Within ωB97M-V//ωB97X-D3(BJ), gaseous HfO2 (name: hafnium dioxide) (remark: not checked against measurements) is found to have a vertical ionization energy of 9.19 eV, an EA_v of 2.03 eV, an EA_adiab of 2.07 eV and a VDE (anion) of 2.19 eV. Within r2SCAN, an O atom (bonded to 3 In and 1 Zn; 3.47 Å from the defect) at an O vacancy holding two H (charge +2; as one H on metal and a hydroxyl; the missing O was bonded to 3 In and 1 Ga; nearest metals In at 2.2 Å, In at 2.2 Å, In at 2.3 Å, Ga at 2.4 Å and In at 3.1 Å) in amorphous phase of In-Ga-Zn-O with 4:1:1 cation stoichiometry (remark: not checked against measurements; a learned potential made the glass; without the cell's charged background, about 0.2 eV higher per unit of positive charge; with the core hole its sign may differ) is found to have an initial-state ΔBE(O 1s) vs. the O mean in the defect-free film of 0.17 eV and an O 1s binding energy shift without final-state effects, relative to the same atom in the absence of the defect of 0.06 eV. RuH₂ adsorbed on the Ru(0001) surface was studied in rev-vdW-DF2, where its net Bader charge of the adsorbate equals -0.35 e, its adsorption-induced work function shift Δφ for a surface area of 1.02 nm² per adsorbate equals -0.27 eV and its largest harmonic frequency of the adsorbed species equals 1461 cm-1. Within r2SCAN, an O vacancy holding one H in amorphous In-Ga-Zn oxide (In:Ga:Zn = 3:1:2) (charge -1, with H bonded to Zn at 1.67 Å, In at 1.87 Å, and 2.31 Å from the nearest O) (remark: a learned potential made the glass; this method's wavenumbers just missed their lab check) is found to have a maximum harmonic vibrational wavenumber of H of 1652 cm-1 and a q_Bader(H) of -0.44 e. S_{N} in wurtzite AlN [P6₃mc] (charge +1, no free-carrier scattering, 1e20 defects/cm³) was studied in HSE06 (partly with r2SCAN force constants) + T-matrix and Boltzmann transport (remark: the same calculation in r2SCAN missed its lab check on dopants that give free carriers; the defect's scattering is probably a little low), where its mean defect-induced phonon scattering rate at 2 THz equals 0.21 ns⁻¹, its mean defect-induced phonon scattering rate at 3 THz equals 1.6 ns⁻¹, its mean defect-induced phonon scattering rate at 4 THz equals 10 ns⁻¹, its mean defect-induced phonon scattering rate at 6 THz equals 160 ns⁻¹, its mean defect-induced phonon scattering rate at 8 THz equals 97 ns⁻¹ and its mean defect-induced phonon scattering rate at 12 THz equals 79 ns⁻¹. the reaction SiFCH3* → CH3* + SiF* on Si-terminated tetragonal WSi2(112) was studied in r2SCAN+rVV10//rev-vdW-DF2 (remark: the same calculation in rev-vdW-DF2 missed its lab check), where its transition-state energy relative to the adsorbed reactant equals 1.22 eV. the BCC Nb asymmetric tilt GB (Σ3, GB planes (552)/(112), tilt axis [11̄0]) was studied in r2SCAN (remark: not checked against measurements), where its ideal work of separation referenced to relaxed pristine surfaces equals 3.73 J m⁻² and its Griffith work of fracture of the perfect crystal on the boundary planes equals 4.97 J m⁻². The removal of one surface atom as ZnF2(g) on 3.7 HF per nm² adsorbed on hydroxylated wurtzite ZnO(0001) with 5.6 bridging OH per nm² (1.08 nm² cell) was studied in RPBE//r2SCAN+rVV10 (remark: not checked against measurements; a rebuilt layer, which a real surface needn't reach; an upper bound; the polar slab has an unscreened field), where its energy of removal at the most favourable site found, using surface ligands where any are needed equals 2.89 eV. Within HSE06, a Si atom (bonded to 4 O at 1.60 to 1.65 Å; 6.7 Å into the amorphous SiO2 from the interface) in a stack of m-phase HfO₂(001) on an amorphous SiO₂ layer (remark: one small model of the interface) is found to have a ground-state IAO charge of Si of 1.85 e. a Si dangling bond (backed by two Ge and one Si) near the interface of HfO2/SiO2 on Si0.75Ge0.25(001) strained to Si (0.6 Å into the Si0.75Ge0.25 from interface 4, the lower (001) face of Si0.75Ge0.25 against SiO2, total charge 0, reaction: Si• + H2 → Si-H + H) was studied in r2SCAN (remark: one path at one site in one model; the released atom ends up bonded, not free; an end point may not be fully relaxed; the same calculation in HSE06 missed its lab check), where its energy of the initial state with respect to the neutral dangling bond plus free H₂ equals 0.29 eV, its apparent reaction barrier measured from the isolated neutral dangling bond and gaseous H₂ equals 1.27 eV and its total-energy change from separated reactants to separated products equals 1.32 eV. Within ωB97M-V//ωB97X-D3(BJ), the gas-phase dissociation SiF2(OiPr)⁺ → SiF(OiPr) + F⁺ (remark: not checked against measurements) is found to have a dissociation energy at 0 K of 14.28 eV. Within r2SCAN+rVV10 on rescaled rev-vdW-DF2 geometries, near-surface H out-diffusion in Ir(111) (1.7 H atoms/nm², from its most stable site up to 2.15 Å deep to that on the surface) is found to have a ZPE-uncorrected overall barrier of 0.05 eV. the activated complex through which Si₂H₆ oxidatively adds to Pt(PF₃)₃ in the gas phase to yield Pt(SiH₃)₂(PF₃)₃ (singlet path) was studied in ωB97X-D3(BJ), where its Si–Si distance of the bond being broken equals 2.40 Å, its Mayer bond order (MBO) of the Si–Si bond being broken equals 0.91, its Pt-Si distance (shorter forming bond) equals 2.84 Å, its Pt-Si Mayer bond order (shorter forming bond) equals 0.17, its Pt-Si distance (longer forming bond) equals 2.95 Å and its Pt-Si Mayer bond order (longer forming bond) equals 0.11. an extra Sc atom in amorphous Si3N4 (charge +2, Fermi level at mid-gap, mean over cells' lowest sites) was studied in DD-PBE0 on r2SCAN geometries (remark: not checked against measurements; a learned potential made the glass; the guest binds to a flaw of the glass in some cells; an electronic state is unsure; the glass settled further in some cells), where its insertion energy relative to an isolated Sc atom equals -4.82 eV. Within r2SCAN+rVV10, a neutral B atom on Ge's site in clean Ge(111)-(2×2) with adatoms (1.66 nm² cell) is found to have a mean length of the B atom's bonds to the host (in an adatom's place) of 2.16 Å, a mean length of the B atom's bonds to the host (in the top atomic layer (a site that bears an adatom)) of 2.18 Å, a mean length of the B atom's bonds to the host (in the top atomic layer (a threefold site)) of 2.05 Å, a mean B–host bond distance with B in the 2nd atomic layer of 2.18 Å, an average bond length between B in the third atomic layer and its host neighbors of 2.12 Å and an average B–host bond length for B in the sixth atomic layer of 2.13 Å. Within detailed balance with unit sticking on r2SCAN+rVV10//rev-vdW-DF2, MoI3 adsorbed on Mo/Si-terminated tetragonal MoSi2(110) (remark: the same calculation in rev-vdW-DF2 missed its lab check on binding energies) is found to have a lg(k_des/s⁻¹) at T = 200 °C of -39.6, a lg(k_des/s⁻¹) at T = 300 °C of -29.4 and a lg(k_des/s⁻¹) at T = 400 °C of -22.3. Within PBEsol, V_Zr at the Al/Zr-terminated L1_2 Zr₃Al(110) surface (ideal cut, lowest-energy termination) (remark: not checked against measurements; its lowest form is Al vacancy plus Al on Zr's site; this ideal face wouldn't be stable in equilibrium) is found to have an effective formation energy at 300 °C relative to the stoichiometric bulk crystal of 0.32 eV. Pdᵢ in alpha-quartz SiO₂ (in the lowest form on its migration path) was studied in r2SCAN (remark: a rival form or path lies close; not checked against measurements), where its V_rel (q = 0) equals 16.9 Å3. Within optB88-vdW//r2SCAN+rVV10, the reaction Ru(EtCp)2 → C14H17Ru* + H* (by C-H scission; Ru(EtCp)2 = bis(ethylcyclopentadienyl)ruthenium) at a full inhibitor layer of butanal (bound by butanal → C4H7O* + ½ H2; 6.1 per nm²) on Co (0001), bare (1.47 nm² cell) (remark: not checked against measurements; a structure isn't fully relaxed; from a constrained structure, not a true saddle; the inhibitors move aside, over an unknown barrier) is found to have an energy of the transition state with respect to the separated reactants of 3.63 eV, an activation energy E_a referenced to the adsorbed state of 4.30 eV and a transition-state destabilization by the inhibitor (positive if raised), inhibited minus uninhibited surface at their respective best sites of 4.07 eV. the electron-attachment-induced cleavage of vapor-phase GaFI₂ into neutral GaI₂ and the atomic fluorine anion was studied in B2GP-PLYP-D3(BJ)//ωB97X-D3(BJ) (remark: not checked against measurements), where its minimum energy thermochemically required for the reaction at 0 K equals 1.68 eV. an interstitial H2 molecule in amorphous In-Ga oxide (In:Ga = 1:1) (mean over sites beside voids) was studied in HSE06 (relaxed in HSE06) (remark: a learned potential made the glass; not checked against measurements), where its lowest single-hop E_a (H₂ → metal–H + OH, q = 0) equals 0.53 eV and its minimum activation energy for a single H₂ diffusion jump in the 0 charge state equals 0.93 eV. Be-Hf co-doped h-BN-like AlN (16.7% Be, 16.7% Hf of cation sites), constrained to be planar (stress-free, one quasi-random Al32Be8Hf8N48 cell) was studied in HSE06 on r2SCAN+rVV10 geometries (remark: this method missed its lab check), where its computed VBM–CBM gap (counting any defect levels) equals 1.88 eV. A vacancy of Si in 3C-SiC [F-43m] (3C polytype, charge +1, spin 1/2, about C2v symmetry, nucleus: Si with 4 C at 1.86 to 1.90 Å, 3.72 Å from the atom with the most spin, mean of 4 alike) was studied in DD-PBE0 on HSE06 geometries (remark: a lower, rearranged state exists; the state is in doubt; may be spin-contaminated; the isotropic part lacks core polarization), where its isotropic hyperfine constant a(²⁹Si) equals -10.7 MHz and its ²⁹Si anisotropic HFCC A_aniso (A∥ = A_iso + 2A_aniso) equals -0.51 MHz. Within r2SCAN, an O atom (bonded to 1 In and 2 Ga; 3.44 Å from the defect) at an O vacancy holding one H (charge +1; as H on metal; the missing O was bonded to 1 Ga and 3 Zn; nearest metals Ga at 1.8 Å, Zn at 2.1 Å, Zn at 2.3 Å, Zn at 2.8 Å and Zn at 2.9 Å) in amorphous phase of InGaZnO₄ (270 K/ps quench) (remark: not checked against measurements; a learned potential made the glass; without the cell's charged background, about 0.2 eV higher per unit of positive charge; with the core hole its sign may differ) is found to have an initial-state ΔBE(O 1s) vs. the O mean in the defect-free film of -0.34 eV and an O 1s binding energy shift without final-state effects, relative to the same atom in the absence of the defect of 0.03 eV.